When Mo in place of one Si atom 4.6 Å below the Si/Ti-terminated C54-TiSi2(131) surface (axes a < b < c) is calculated with rev-vdW-DF2, the h_Mo above the clean-surface top atomic plane is -4.82 Å, the Mo displacement from the ideal lattice site is 0.25 Å, the Mo–Ti nearest-neighbour distance is 2.54 Å, the Mo–Si nearest-neighbour distance is 2.61 Å, the Bader charge of the molybdenum atom is -0.19 e and the largest atomic displacement in the host lattice is 0.13 Å.